amorphous indium gallium zinc oxide with an atomic ratio of In:Ga:Zn = 2:1:2, O atom (bonded to 3 In; 2.83 Å from the defect) at interstitial H (charge -1; as a hydroxyl; nearest metals In at 2.6 Å, Zn at 2.7 Å, In at 2.7 Å, In at 2.7 Å and In at 2.8 Å) by LAK on r2SCAN geometries (remark: such values missed their lab check; a learned potential made the glass; it may ionize in a larger cell; metals trap two of the electrons, and in HSE06 such forms are almost never as stable as charge +1; includes a lasting rearrangement of the glass) -> quadrupole coupling C_Q of ¹⁷O 4.09 MHz
gas-phase EI fragmentation pathway PH(NH2) + e⁻ → P(NH2) + H⁺ + 2e⁻ by CCSD(T)//ωB97X-D3(BJ) (remark: not checked against measurements; a structure keeps a stray imaginary mode; a ground state's spin is unsure) -> thermochemical threshold energy at 0 K 16.82 eV